* Co impurity at the (21-31) twin boundary of hcp Ru, one solute atom per 0.93 nm²: PBEsol (remark: the same calculation in r2SCAN missed its lab check) minimum segregation energy over all sites, relative to a substitutional site in bulk Ru (negative if bound) -0.50 eV